Relaxed structures from a DFT study of the aqueous equilibrium [WO2(C3H2O4)(OH)2]²⁻ + C3H4O4 ⇌ [WO2(C3H2O4)2]²⁻ + 2 H2O; ligand, in any protonation state: malonate

They can include metastable forms and fragments. Learned potentials proposed many of the starting structures.

A dissolved species (6 C, 4 H, 10 O and 1 W atoms, charge -2, singlet), relaxed in B3LYP-D4 in a continuum of water:
21
pbc="F F F"
W 1.237 -0.186 1.256
O -0.629 -1.061 0.613
C -1.83 -0.615 0.479
O -2.741 -1.276 -0.03
C -2.107 0.808 0.952
C -1.341 1.267 2.174
O -0.055 1 2.224
O -1.883 1.9 3.071
H -3.181 0.948 1.117
H -1.8 1.471 0.123
O 0.777 1.038 -0.461
C 0.609 0.797 -1.717
O 0.223 1.653 -2.52
C 0.878 -0.623 -2.201
C 1.999 -1.365 -1.507
O 2.054 -1.3 -0.195
O 2.808 -2.039 -2.134
H 1.049 -0.626 -3.283
H -0.047 -1.194 -2.001
O 1.391 -1.454 2.44
O 2.59 0.855 1.6

A dissolved species (6 C, 6 H, 11 O and 1 W atoms, charge -2, singlet), relaxed in B3LYP-D4 in a continuum of water:
24
pbc="F F F"
W -0.908 1.589 0.52
O -2.172 0.109 1.388
C -2.011 -1.067 1.897
O -2.954 -1.739 2.328
C -0.602 -1.64 1.929
C 0.523 -0.656 2.176
O 0.446 0.517 1.612
O 1.495 -0.97 2.86
H -0.545 -2.454 2.66
H -0.422 -2.078 0.931
O -0.738 -0.092 -0.914
C 0.135 -0.771 -1.563
O -0.165 -1.662 -2.372
C 1.625 -0.461 -1.337
C 2.154 0.439 -2.44
O 2.831 0.019 -3.367
O 1.84 1.722 -2.376
H 2.184 -1.402 -1.372
H 1.767 0.027 -0.366
O 0.407 2.388 -0.346
O -1.297 2.732 1.766
O -2.412 1.993 -0.611
H 1.285 1.966 -1.56
H -2.465 1.492 -1.44

A dissolved species (6 C, 4 H, 10 O and 1 W atoms, charge -2, singlet), relaxed in B3LYP-D4 in a continuum of water:
21
pbc="F F F"
W 1.047 -0.307 1.012
O -0.044 -0.591 -0.848
C -0.8 -1.544 -1.269
O -1.3 -1.564 -2.4
C -1.043 -2.708 -0.313
C -1.289 -2.319 1.128
O -0.466 -1.447 1.672
O -2.198 -2.811 1.784
H -1.865 -3.335 -0.673
H -0.116 -3.31 -0.322
O 2.034 1.106 -0.013
C 1.768 2.269 -0.564
O 2.672 3.011 -0.927
C 0.314 2.628 -0.777
C -0.634 2.333 0.379
O -0.405 1.275 1.081
O -1.591 3.086 0.592
H 0.235 3.681 -1.069
H -0.038 2.013 -1.625
O 2.153 -1.56 0.529
O 1.567 0.094 2.623

A dissolved species (6 C, 4 H, 10 O and 1 W atoms, charge -2, singlet), relaxed in B3LYP-D4 in a continuum of water:
21
pbc="F F F"
W -1.235 -0.823 0.119
O 0.01 -2.026 1.13
C 0.965 -1.903 2.024
O 1.363 -2.876 2.653
C 1.584 -0.534 2.205
C 0.621 0.646 2.263
O -0.446 0.582 1.541
O 0.895 1.621 2.97
H 2.223 -0.362 1.32
H 2.228 -0.536 3.091
O -1.955 0.815 -0.788
C -1.604 1.549 -1.823
O -2.198 2.589 -2.08
C -0.476 1.04 -2.692
C 0.764 0.561 -1.942
O 0.569 -0.12 -0.867
O 1.888 0.809 -2.393
H -0.205 1.802 -3.43
H -0.867 0.158 -3.231
O -1.461 -1.979 -1.162
O -2.664 -1.013 1.093

A dissolved species (6 C, 6 H, 11 O and 1 W atoms, charge -2, singlet), relaxed in B3LYP-D4 in a continuum of water:
24
pbc="F F F"
W 1.555 0.405 0.181
O 1.343 0.633 -1.924
C 0.92 -0.097 -2.902
O 0.936 0.292 -4.074
C 0.355 -1.469 -2.569
C 1.023 -2.227 -1.44
O 1.386 -1.554 -0.384
O 1.179 -3.445 -1.506
H -0.688 -1.299 -2.248
H 0.332 -2.093 -3.469
O -2.929 -0.001 3.533
C -1.868 0.174 2.95
O -0.817 -0.571 3.247
C -1.696 1.215 1.858
C -1.747 0.548 0.47
O -0.644 0.266 -0.112
O -2.86 0.298 -0.02
H -2.528 1.923 1.934
H -0.741 1.737 1.992
O 1.226 2.299 0.245
O 3.286 0.426 0.056
O 1.285 0.017 1.879
H 0.01 -0.33 2.711
H 1.683 2.852 -0.408

A dissolved species (6 C, 4 H, 10 O and 1 W atoms, charge -2, singlet), relaxed in B3LYP-D4 in a continuum of water:
21
pbc="F F F"
W -0.594 0.876 0.444
O -1.26 0.921 -1.45
C -0.711 1.124 -2.629
O -1.37 1 -3.654
C 0.74 1.55 -2.661
C 1.681 0.744 -1.77
O 1.249 0.422 -0.6
O 2.813 0.457 -2.176
H 0.77 2.587 -2.277
H 1.102 1.555 -3.694
O -0.83 -3.43 0.671
C -0.675 -2.251 1.008
O -0.683 -1.271 0.172
C -0.497 -1.904 2.484
C 0.508 -0.812 2.781
O 0.444 0.287 2.059
O 1.335 -0.923 3.678
H -1.478 -1.529 2.829
H -0.25 -2.801 3.06
O -0.096 2.534 0.614
O -2.199 0.864 1.112

A dissolved species with 12 outer waters (6 C, 28 H, 22 O and 1 W atoms, charge -2, singlet), relaxed in B3LYP-D4 in a continuum of water:
57
pbc="F F F"
W 0.63 -0.688 0.746
O -0.986 -1.971 0.167
C -2.261 -1.853 0.085
O -2.99 -2.774 -0.313
C -2.872 -0.514 0.469
C -2.199 0.215 1.609
O -0.892 0.231 1.657
O -2.859 0.815 2.456
H -3.94 -0.626 0.683
H -2.769 0.136 -0.418
O -0.106 0.324 -1.045
C -0.228 -0.031 -2.276
O -0.785 0.684 -3.121
C 0.308 -1.395 -2.681
C 1.541 -1.886 -1.958
O 1.634 -1.676 -0.671
O 2.419 -2.506 -2.554
H 0.482 -1.427 -3.762
H -0.494 -2.12 -2.449
O 1.075 -1.819 1.994
O 1.72 0.642 0.982
O -0.047 6.421 2.273
H -0.973 6.687 2.171
H -0.058 5.436 2.184
O 4.531 -1.784 1.304
H 4.488 -2.408 0.542
H 5.471 -1.737 1.528
O 2.628 3.156 2.839
H 2.906 3.94 3.334
H 1.738 3.389 2.472
O 0.85 -4.626 1.135
H 0.874 -3.692 1.412
H 0.098 -4.687 0.505
O -1.276 -4.945 -0.706
H -1.778 -5.755 -0.535
H -1.925 -4.211 -0.583
O 4.331 -3.555 -0.828
H 3.678 -3.179 -1.464
H 5.156 -3.629 -1.329
O -1.004 0.039 -5.766
H -1.304 -0.881 -5.82
H -0.914 0.22 -4.797
O -1.02 2.845 -0.332
H -0.718 1.948 -0.604
H -1.979 2.757 -0.226
O 0.061 3.691 2.045
H -0.426 3.226 2.765
H -0.316 3.345 1.197
O -1.194 2.282 4.075
H -1.848 1.738 3.572
H -1.703 2.764 4.744
O 1.399 1.226 4.532
H 1.91 1.852 3.976
H 0.473 1.529 4.427
O -2.818 1.78 -6.908
H -2.194 1.149 -6.475
H -3.525 1.907 -6.259

A dissolved species with 12 outer waters (6 C, 28 H, 22 O and 1 W atoms, charge -2, singlet), relaxed in B3LYP-D4 in a continuum of water:
57
pbc="F F F"
W 1.209 -0.55 -0.093
O -0.671 -0.949 -1.052
C -1.809 -0.368 -1.087
O -2.774 -0.84 -1.715
C -1.962 0.954 -0.354
C -1.214 1.06 0.953
O 0.004 0.596 1.015
O -1.717 1.606 1.937
H -3.02 1.188 -0.198
H -1.535 1.726 -1.02
O 1.11 1.07 -1.467
C 1.156 1.172 -2.748
O 1.134 2.268 -3.326
C 1.218 -0.112 -3.556
C 2.083 -1.212 -2.979
O 2.015 -1.42 -1.677
O 2.791 -1.913 -3.684
H 1.53 0.098 -4.584
H 0.187 -0.512 -3.584
O 0.992 -2.059 0.776
O 2.637 0.138 0.637
O 4.531 1.186 -2.812
H 4.295 1.66 -1.979
H 3.953 1.575 -3.485
O 1.883 4.155 -1.437
H 2.262 4.917 -1.9
H 1.554 3.557 -2.151
O 1.553 -2.281 3.55
H 1.399 -2.318 2.584
H 0.666 -2.083 3.926
O 3.873 2.464 -0.436
H 3.163 3.08 -0.73
H 3.405 1.723 0.001
O -0.152 1.189 4.256
H -0.647 1.426 3.443
H 0.767 0.996 3.951
O -0.938 -1.4 4.433
H -1.37 -1.611 5.274
H -0.715 -0.431 4.466
O -0.071 -4.286 -0.776
H -0.78 -3.935 -1.36
H 0.244 -3.517 -0.267
O -1.792 -2.176 1.875
H -0.936 -2.187 1.413
H -1.561 -1.905 2.789
O 2.413 0.366 3.521
H 2.567 0.477 2.564
H 2.188 -0.592 3.599
O -5.27 0.373 -1.748
H -4.383 -0.053 -1.743
H -5.746 -0.061 -2.472
O -2.112 -3.417 -2.514
H -2.385 -2.504 -2.259
H -2.907 -3.958 -2.393
O -4.375 2.503 1.92
H -3.441 2.198 1.928
H -4.498 2.932 2.779

A dissolved species with 12 outer waters (6 C, 30 H, 23 O and 1 W atoms, charge -2, singlet), relaxed in B3LYP-D4 in a continuum of water:
60
pbc="F F F"
W -0.515 1.66 1.448
O -1.893 0.341 2.352
C -1.837 -0.767 3.006
O -2.843 -1.278 3.519
C -0.501 -1.476 3.106
C 0.729 -0.604 3.236
O 0.734 0.561 2.673
O 1.721 -1.026 3.842
H -0.521 -2.21 3.919
H -0.378 -2.034 2.16
O -0.345 -0.203 0.188
C 0.508 -0.502 -0.718
O 0.179 -0.726 -1.899
C 1.978 -0.624 -0.314
C 2.897 0.255 -1.14
O 3.764 -0.207 -1.878
O 2.757 1.556 -1.032
H 2.278 -1.67 -0.463
H 2.099 -0.362 0.743
O 0.889 2.244 0.554
O -0.801 2.907 2.617
O -1.912 2.085 0.233
H 2.019 1.837 -0.384
H -1.909 1.699 -0.7
O -4.318 -0.295 -1.372
H -3.763 -0.955 -0.895
H -4.538 0.367 -0.676
O 4.842 0.783 -4.319
H 4.479 0.585 -3.432
H 4.86 -0.097 -4.757
O -5.136 0.1 2.913
H -5.814 -0.567 2.726
H -4.322 -0.417 3.138
O -2.035 1.039 -2.19
H -1.33 0.356 -2.187
H -2.874 0.541 -2.033
O 3.752 -2.758 -3.009
H 2.786 -2.883 -3.167
H 3.792 -1.913 -2.51
O -4.623 1.596 0.668
H -4.771 1.06 1.486
H -3.662 1.803 0.649
O 3.308 3.044 2.812
H 3.56 2.095 2.905
H 4.004 3.527 3.281
O -6.068 3.934 0.769
H -5.56 3.086 0.728
H -6.868 3.764 0.251
O 1.012 -2.915 -3.351
H 0.741 -2.104 -2.862
H 0.744 -2.754 -4.268
O -2.549 -1.917 0.013
H -2.206 -2.648 -0.522
H -1.797 -1.288 0.084
O 3.97 0.358 3.011
H 4.691 0.185 3.636
H 3.192 -0.132 3.372
O 4.827 -1.845 -5.359
H 4.158 -1.953 -6.052
H 4.416 -2.237 -4.545

A dissolved species with 12 outer waters (6 C, 30 H, 23 O and 1 W atoms, charge -2, singlet), relaxed in B3LYP-D4 in a continuum of water:
60
pbc="F F F"
W 0.299 1.458 0.627
O -1.055 -0.013 1.331
C -0.971 -1.187 1.839
O -1.988 -1.839 2.138
C 0.397 -1.808 2.026
C 1.542 -0.865 2.331
O 1.535 0.317 1.797
O 2.48 -1.23 3.045
H 0.351 -2.595 2.786
H 0.642 -2.297 1.065
O 0.595 -0.225 -0.78
C 1.504 -0.87 -1.389
O 1.248 -1.734 -2.257
C 2.975 -0.576 -1.074
C 3.564 0.348 -2.123
O 4.312 -0.057 -3.006
O 3.229 1.621 -2.074
H 3.534 -1.518 -1.1
H 3.06 -0.11 -0.086
O 1.706 2.259 -0.101
O -0.113 2.545 1.937
O -1.061 1.901 -0.577
H 2.624 1.855 -1.291
H -1.597 1.22 -1.11
O -3.067 -2.189 -0.53
H -2.801 -2.096 0.405
H -2.789 -1.343 -0.959
O -0.749 -3.618 -1.383
H -0.126 -2.928 -1.686
H -1.553 -3.13 -1.105
O 2.069 3.363 3.6
H 1.259 3.121 3.108
H 2.784 3.186 2.951
O -0.904 -0.932 -3.848
H -0.143 -1.239 -3.301
H -0.524 -0.286 -4.463
O -5.005 1 -2.034
H -5.254 0.422 -1.267
H -5.565 0.703 -2.767
O -2.426 0.132 -1.862
H -1.955 -0.187 -2.672
H -3.324 0.458 -2.115
O -2.917 2.585 2.488
H -1.948 2.563 2.333
H -3.263 3.136 1.769
O 2.58 -3.764 4.184
H 2.542 -2.867 3.779
H 3.443 -3.798 4.622
O -5.448 -0.694 0.07
H -4.785 -1.363 -0.202
H -5.053 -0.325 0.898
O 5.233 1.796 -4.898
H 4.913 1.139 -4.239
H 5.748 1.275 -5.532
O 3.908 2.754 1.534
H 4.362 3.535 1.185
H 3.172 2.59 0.903
O -4.135 0.058 2.385
H -3.683 0.933 2.392
H -3.409 -0.597 2.303
